Calculated properties

Formula & Symmetry & experimental value & Method & Largest atomic moment [μB] & Magnetisation [T] & Lead of parallel spins over the best other order [meV per magnetic atom] \\
\hline
LiFeO2 & P41212, No. 92 & LiFeO2 (tetragonal, I41/amd): ordered moment 4.5 μB (for Fe, 77 K) & r2SCAN+U & 3.71 & 0.00 & -262 \\
BaCrF4 & Fddd, No. 70 & - & r2SCAN+U & 3.08 & 0.46 & 1 \\